Computed values

r²SCAN+rVV10 run on OH-terminated amorphous SiO2 (4.1 OH nm⁻²), reaction O-H* + O-Sn(OMe)3* → (O)2Sn(OMe)2* + MeOH (later ligand exchange; following O-H* + Sn(OMe)4 → O-Sn(OMe)3* + MeOH; the grafted Sn is bonded to one O and one OH of the surface), computational cell spanning 1.45 nm^2 (remark: one patch of a glass that a learned potential made; charges from the smooth valence density) finished: effective Bader charge at the TS geometry of the Sn atom taking part in the reaction = 2.49 e